According to PBE, trigonal Ga2Al4AsPSb4 in P3m1 (under biaxial strain of -2.4% in the (0001) plane) has a lattice constant a of 4.156 Å, a lattice constant c of 21.14 Å, a density of 4.412 g/cm³, a mean distance to the nearest neighbour of 2.535 Å, a shortest distance from As to its first shell of neighbours of 2.489 Å and a longest distance from As to its first shell of neighbours of 2.520 Å. At the revPBE level, rhombohedral ordered Sn0.25Ge0.75 in R3m shows a computed band gap of 0.00 eV. At the PBE level, a sheet of SnCdTe2 (remark: doubtful) shows an electron affinity of 3.75 eV. According to PBEsol, rhombohedral ordered AlAs0.25Sb0.75 in R3m (remark: without LO-TO splitting) has a highest zone-center phonon frequency of 353 cm-1.